DFT results

When the reaction N-H* + SiH2Cl2 → N-SiHCl2* + H2 (first ligand exchange) on β-Si3N4(0001) functionalized with 6.0 NH2 and 6.0 NH per square nanometer (1.50 nm² cell) is calculated with transition-state theory on HSE06-D3(BJ)//r2SCAN+rVV10 with a ωB97M-V cluster correction (remark: r2SCAN+rVV10 missed its lab check on barriers; other bonds change too), the log10 of the rate constant (s⁻¹) for reaction from the adsorbed state at 300 °C is 0.5 and the log10 of the rate constant (s⁻¹) for reaction from the adsorbed state at 400 °C is 2.1.
We ran GGA-PBEsol on the band of the rock of CH3 bonded to N (the 3rd highest in wavenumber of 3 such; 4 modes per cell) at the reacting site before the step O-Hf(C5H5)(NMe2)2* → O-HfH(C5H5)(NMe2)* + MeN=CH2 (earlier: HfCp(NMe2)3 binds at O-H and loses NMe2 as HNMe2) on α-cristobalite SiO2(101) with 4.9 single silanols per nm² (1.6 nm² cell) (remark: not checked against measurements) and found that its absolute IR intensity A per cell (E-field perpendicular to the surface) is 39 km/mol.